{"formula": "AFE Pbca ZrO2 containing substitutional N (3.12% of anion sites) and compensating O vacancies (1.56% of O sites)", "case": "in-plane lattice fixed to that of the (001)-oriented polar phase under -2% biaxial strain, own lowest-energy orientation, Zr32O61N2 supercell", "xc": "r²SCAN+rVV10", "remark": "not checked against measurements", "short lattice constant of the pseudocubic cell [Å]": 4.963, "intermediate-length cell edge in the pseudocubic setting [Å]": 5.161, "pseudocubic long-axis length [Å]": 5.272}
{"formula": "clean Rh(111) single-crystal surface", "case": "ordered monolayer of the alkyne C20H38 (R-C≡CH → RCC* + ½ H2, R = octadecyl)", "xc": "rev-vdW-DF2", "remark": "not checked against measurements; a small difference, which magnifies errors", "energy change per molecule added on taking the packing density from 4.02 to 4.60 per nm² (negative if energy is released) [eV]": -3.1, "energy change per molecule added on taking the packing density from 4.60 to 5.36 per nm² (negative if energy is released) [eV]": -2.6}
{"formula": "Pt(CH2CHCH2)2 + AlH3 → PtH(CH2CHCH2) + AlH2(CH2CHCH2) (gas-phase ligand exchange)", "xc": "transition-state theory with Eckart tunneling on ωB97M-V//ωB97X-D3(BJ)", "remark": "not checked against measurements; in ωB97M-V at 300 °C it's limited by the products' separation, so only an upper bound; a lower saddle may exist; overstated, as the saddle lies below the reactants; the pair may be trapped as a complex", "log10 of the reaction efficiency k/k_coll at 100 °C in the high-pressure limit": -8.8, "log10 of the reaction efficiency k/k_coll at 200 °C in the high-pressure limit": -6.3, "log10 of the reaction efficiency k/k_coll at 300 °C in the high-pressure limit": -4.7, "log10 of the reaction efficiency k/k_coll at 400 °C in the high-pressure limit": -3.6}
{"formula": "Ca-doped polar orthorhombic Hf0.25Zr0.75O2 (Pca2₁) with Ca on 6.25% of cation sites and charge-compensating vacancies on 3.12% of O sites", "case": "fully relaxed Zr23Hf7Ca2O62 supercell, one special quasi-random structure", "xc": "r²SCAN", "remark": "not checked against measurements", "unit-cell parameter a [Å]": 5.283, "cell parameter b [Å]": 5.067, "lattice constant c [Å]": 5.129}
{"formula": "gas-phase protolysis NbCp(CO)4 + CH3OH → Nb(CH3O)(CO)4 + CpH", "xc": "PW6B95-D3(BJ)//ωB97X-D3(BJ)", "remark": "the same calculation in ωB97M-V missed its lab check on activation energies; the saddle lies below the separated products", "298 K activation enthalpy for the singlet channel measured from the separated-reactant asymptote [kJ mol⁻¹]": 126.9}
{"formula": "Ga2O3 in the amorphous state", "case": "Ga atom (neighbours O at 1.85, 1.86, 1.92 and 1.96 Å; nearest metal Ga at 3.03 Å; 3.26 Å from the defect) at interstitial H (charge +1; as a hydroxyl; nearest metals Ga at 2.4 Å, Ga at 2.5 Å, Ga at 2.8 Å, Ga at 3.0 Å and Ga at 3.1 Å)", "xc": "LAK ΔSCF on r²SCAN geometries", "remark": "not checked against measurements; a learned potential made the glass; includes a lasting rearrangement of the glass; without the cell's charged background, about 0.2 eV higher per unit of positive charge", "gallium 2p core-level binding energy minus its mean value in the film without defects [eV]": 0.36}
{"formula": "Mo2C", "sg": "Pbcn", "case": "cleavage on the (001) plane, ζ-Fe2N-type structure, axes a < c < b, a cut that shares one atomic plane's atoms between the two sides, with C outermost on both sides", "xc": "RPBE on rescaled r²SCAN geometries", "remark": "not checked against measurements; this cut was chosen for its relaxed work, and a flat one may break fewer bonds", "unrelaxed cleavage energy (total for both faces) [J/m2]": 6.61, "peak cohesive stress in unrelaxed cleavage, approximated by the stress at r2SCAN's peak-stress opening [GPa]": 46.9}
{"formula": "amorphous SiOCN network in which 11% of the atoms are hydrogen (simulation cell Si40O40N18C10H14)", "case": "reaction Si-N + CH3OH → Si-OCH3 + H-N of one molecule with one Si-N bond, one site selected as typical, initial bond length 1.74 Å, attacked Si linked to 2 O and 2 N, leaving-group N to 3 Si at 107° and 124° to the bond being broken", "xc": "transition-state theory on r²SCAN+rVV10", "remark": "not checked against measurements; the glass is a bond-switching model; no tunnelling or back reaction", "common logarithm of the preexponential factor A in s⁻¹ (T = 25 °C, zero-point contribution included)": 11.8, "log10 of the rate constant in s⁻¹ from the pre-reaction complex at 400 °C": -7.7, "reaction rate per bond at 400 °C in equilibrium with a gas reservoir at 1 bar (log10 of the value in s⁻¹)": -9.9, "common logarithm of the preexponential factor A in s⁻¹ (T = 400 °C, zero-point contribution included)": 11.1, "log10 of the rate constant in s⁻¹ from the pre-reaction complex at 900 °C": 0.0, "reaction rate per bond at 900 °C in equilibrium with a gas reservoir at 1 bar (log10 of the value in s⁻¹)": -4.1}
{"formula": "V_W on the Si–W-terminated C11b WSi2(110) surface", "case": "without surface reconstruction", "xc": "r²SCAN + transition-state theory with r²SCAN vibrations", "remark": "this method missed its lab check on pure metals' adatoms; this ideal face wouldn't be stable in equilibrium", "log₁₀(D_∥ / cm² s⁻¹) of the defect at 300 °C, parallel to [-110]": -19.9}
{"formula": "bare zinc-blende ZnS(110)", "case": "recoil ejection of S from the surface, S knocked outward at 0° to the surface normal, starting 2.05 Å below the highest atom, 4 S-Zn bonds to the substrate, 1.22 nm² supercell at 0 K", "xc": "PBEsol on r²SCAN geometries", "remark": "not checked against measurements", "E_removal (neutral S to infinite separation, unrelaxed) [eV]": 7.47}
{"formula": "loss of one O atom from adsorbed MoOF4 to the Mo(110) surface, leaving MoF4* and O*, at a CO precoverage of 10.7 per nm²", "case": "1.12 nm² surface supercell", "xc": "harmonic transition-state theory on RPBE//rev-vdW-DF2", "remark": "a ligand has nearly left the adsorbed molecule; the barrier may be far too high, as the path may not begin at the reactant's lowest pose; the saddle has no imaginary mode on a rigid slab; may be too fast, as any rise to the separated fragments isn't counted; the reactant is unbound in this method, so this means little", "log10 k_fwd (s⁻¹) at 200 °C": 4.1, "log10 k_fwd (s⁻¹) at 300 °C": 5.6, "log10 k_fwd (s⁻¹) at 400 °C": 6.6}
{"formula": "the gas-phase protolysis Hf(N(CH3)2)4 + HI → Hf(N(CH3)2)3I + HN(CH3)2", "xc": "ωB97M-V//ωB97X-D3(BJ)", "remark": "this method missed its lab check on transition metals' reaction enthalpies", "enthalpy of reaction at 298 K [kJ mol⁻¹]": -109.3, "Gibbs free energy of the products relative to the reactants at 100 °C and 1 bar [kJ mol⁻¹]": -113.2, "Gibbs free energy of the products relative to the reactants at 200 °C and 1 bar [kJ mol⁻¹]": -114.8, "Gibbs free energy of the products relative to the reactants at 300 °C and 1 bar [kJ mol⁻¹]": -116.3, "Gibbs free energy of the products relative to the reactants at 400 °C and 1 bar [kJ mol⁻¹]": -117.7}
{"formula": "amorphous InZnO_x (In/Zn = 1/2)", "case": "Zn atom (bonded to 4 O; 2.27 Å from the defect) at interstitial H (charge +1; as a hydroxyl; nearest metals Zn at 2.3 Å, Zn at 2.4 Å, Zn at 2.5 Å, In at 2.6 Å and Zn at 2.7 Å)", "xc": "r²SCAN", "remark": "not checked against measurements; a learned potential made the glass; includes a lasting rearrangement of the glass; without the cell's charged background, about 0.2 eV higher per unit of positive charge; with the core hole its sign may differ", "initial-state Zn 1s core-level shift (CLS) from the mean Zn binding energy in the defect-free film [eV]": 0.17, "change in the atom's initial-state Zn 1s binding energy on introducing the defect [eV]": -0.05}
{"formula": "amorphous In-Ga-Zn-O (In:Ga:Zn = 2:3:1)", "case": "O atom (bonded to 3 Ga; 3.60 Å from the defect) at interstitial H (charge -1; as a hydroxyl; nearest metals In at 2.3 Å, Ga at 2.5 Å, Ga at 2.6 Å, Ga at 2.7 Å and Zn at 3.0 Å)", "xc": "HSE06 on r²SCAN geometries", "remark": "such values missed their lab check; a learned potential made the glass; metals trap two of the electrons, and in HSE06 such forms are almost never as stable as charge +1; includes a lasting rearrangement of the glass", "¹⁷O C_Q [MHz]": 4.77}
{"formula": "Zn_In + H near the interface of amorphous HfO2 on amorphous In2O3", "case": "distance from interface 1 into the amorphous In2O3: 3.1 Å", "xc": "HSE", "remark": "one site in one model; shallow levels aren't counted; its depth differs with its charge", "stable charge state at the VBM of amorphous In2O3 [e]": 2, "thermodynamically stable charge state for E_F at the a-In2O3 CBM [e]": 0.00}
{"formula": "an extra Ca atom in amorphous Zn2SiO4", "case": "charge 0, mean over cells' lowest sites", "xc": "DD-PBE0 on r²SCAN geometries", "remark": "not checked against measurements; a learned potential made the glass; the glass settled further in some cells", "insertion energy relative to an isolated Ca atom [eV]": -4.32}